Simulation summary

[r2SCAN+U] B1 chromium nitride: formation energy = -0.6 eV per atom [experiment: formation enthalpy -121 kJ/mol (298 K)]
[DFT (r2SCAN)] Hf2 Pb1 [I4/mcm, No. 140]: formation energy = 0.0 eV per atom